- CaNbRh2 (space group P4/mmm), (110) surface, 8.9 Å film: hybrid DFT (HSE06) (remark: doubtful: it includes the strain energy of another functional's geometry) specific surface energy 1.4 J m-2
- (100) CaRuCoAs2 surface (space group I-4m2), 7.9 Å thin film: DFT (r2SCAN) (remark: doubtful: it includes the strain energy of another functional's geometry) specific surface energy 1.3 J m-2
- LaPtBi (lanthanum platinum bismuthide) (space group P63mc), (11-20)-oriented surface, 9.4 Å thin film: hybrid DFT (HSE06) (remark: doubtful: it includes the strain energy of another functional's geometry) specific surface energy 0.9 J m-2
- Zr3Ti2Ag (space group P4/mmm), (110) surface, 8.7 Å film: r2SCAN+SOC (remark: doubtful: it includes the strain energy of another functional's geometry) specific surface energy 1.7 J m-2
- (11-20) BaLaNO surface (space group R3m), 7.5 Å thin film: PBEsol+D3 (remark: doubtful: it includes the strain energy of another functional's geometry) specific surface energy 1.0 J m-2
- SrScP (space group P4/nmm), (100) surface, 22.9 Å film: PET-OMAD-S (machine-learned potential) specific surface energy 0.7 J m-2
- (11-20) SrCaPtAl surface (space group R3m), 6.5 Å thin film: hybrid DFT (HSE06) (remark: doubtful: it includes the strain energy of another functional's geometry) specific surface energy 0.8 J m-2
- (010) Sc2NO surface (space group C2/c), 12.5 Å thin film: hybrid DFT (HSE06) (remark: doubtful: it includes the strain energy of another functional's geometry) specific surface energy 2.4 J m-2
- Pb4SnSe5 (space group Immm), (100) surface, 6.4 Å film: PET-OMat-S (machine-learned potential) specific surface energy 0.5 J m-2
- Sr2CuO2ClBr (space group I4mm), (100) surface, 9.8 Å film: vdW-DF3-opt2 (remark: doubtful: it includes the strain energy of another functional's geometry) specific surface energy 1.0 J m-2
- (001) Pd4Cu3Sn2 surface (space group C2/m), 15.9 Å thin film: DFT (PBEsol) specific surface energy 1.7 J m-2
- (001) ScHfNi surface (space group Pnma), 15.3 Å thin film: hybrid DFT (HSE06) (remark: doubtful: it includes the strain energy of another functional's geometry) specific surface energy 1.9 J m-2
- NiAgCu4Al2 (space group R3m), (11-20) surface, 10.3 Å film: EAM (force field) specific surface energy 1.3 J m-2
- (100) Ta9Nb2 surface (space group C2/m), 7.7 Å thin film: PET-OMAD-S (machine-learned potential) specific surface energy 2.7 J m-2
- (010) SnSi6C surface (space group Cm), 3.6 Å thin film: PET-OMat-S (machine-learned potential) specific surface energy 0.8 J m-2
- CdSnO3 (cadmium metastannate) (space group R3c), (11-20)-oriented surface, 11.1 Å thin film: DFT (r2SCAN) specific surface energy 1.3 J m-2